DFT (PBE) run on SnPt2Ca5 (I4/mcm) finished: V/N = 28.1 A^3/atom
r2SCAN meta-GGA run on Fe3V (Immm) finished: formation energy per atom = -0.12 eV atom⁻¹
r²SCAN+U run on FeCuF6 (P-31c) finished: magnetization M = 0.38 μ_B/atom
r²SCAN+U run on TiScMnO4 (C2/c) finished: crystal density = 4.19 g/cm³, energy relative to competing phases = 22 meV/atom
r2SCAN meta-GGA run on Al2BeS4 (P-42m) finished: formation energy per atom = -1.23 eV atom⁻¹
r²SCANh run on TaCd2LuO6 (R-3) finished: theoretical VBM–CBM gap = 3.97 eV
r²SCAN+rVV10 run on TiOI (Pmmn) (remark: the magnetic order is undecided) finished: magnetization M = 0.33 μ_B/atom
r2SCAN meta-GGA run on ReCu3Ba4O12 (R-3m) finished: theoretical VBM–CBM gap = 0.97 eV
r2SCAN meta-GGA run on Al3La2 (Cmcm) finished: formation energy per atom = -0.47 eV atom⁻¹
HSE06 hybrid DFT run on MnRbCl4 (R-3) finished: formation energy per atom = -1.54 eV atom⁻¹
HSE06 hybrid DFT run on MgPb2TeO6 (R-3) finished: theoretical VBM–CBM gap = 4.09 eV
DFT (PBE) run on Lu3NaO4Cl2 (Cmcm) finished: crystal density = 5.97 g/cm³, cohesive energy of the solid = 5.64 eV atom⁻¹